Computed values

- Mo(C6H6)(CO)3(ads) on Mo(110): detailed balance with unit sticking on rev-vdW-DF2 (remark: this method missed its lab check on binding energies) common logarithm of the desorption rate coefficient k_des in s⁻¹ at 200 °C -36.5, common logarithm of the desorption rate coefficient k_des in s⁻¹ at 300 °C -26.6, common logarithm of the desorption rate coefficient k_des in s⁻¹ at 400 °C -19.6
- Ru(cymene)(chd) adsorbed on Ru(0001), chd: 1,3-cyclohexadiene, cymene: p-cymene: detailed balance with unit sticking on r2SCAN+rVV10//rev-vdW-DF2 (remark: the same calculation in rev-vdW-DF2 missed its lab check on binding energies) common logarithm of the desorption rate coefficient k_des in s⁻¹ at 200 °C -6.8, common logarithm of the desorption rate coefficient k_des in s⁻¹ at 300 °C -2.4, common logarithm of the desorption rate coefficient k_des in s⁻¹ at 400 °C 0.6
- NH3 adsorbate on the silicon-terminated (112) face of tetragonal-phase MoSi2: detailed balance with unit sticking on RPBE//rev-vdW-DF2 (remark: the same calculation in rev-vdW-DF2 missed its lab check on binding energies) common logarithm of the desorption rate coefficient k_des in s⁻¹ at 200 °C 10.2, common logarithm of the desorption rate coefficient k_des in s⁻¹ at 300 °C 11.1, common logarithm of the desorption rate coefficient k_des in s⁻¹ at 400 °C 11.7